GaAl4AsSb4 [R3m, #160] by HSE06 (remark: doubtful: it includes the strain energy of another functional's geometry) → ΔH_f -0.3 eV per atom
V3RuRh4 [Amm2, #38], neutral v_Ru, 32-atom cell, chemical potentials of the pure elements by PET-OMat-S (machine-learned potential) → E_f 2.0 eV